With TASK, we obtain for an O vacancy with 2 N in place of 2 O beside it near the interface of monoclinic HfO2(001) on amorphous SiO2 (interface 1, 0.7 Å deep in the monoclinic HfO2) (remark: one site in one model; the same calculation in HSE06 missed its lab check) a thermodynamic transition level ε(0/-1) referenced to the valence band maximum of monoclinic HfO2 of 4.34 eV.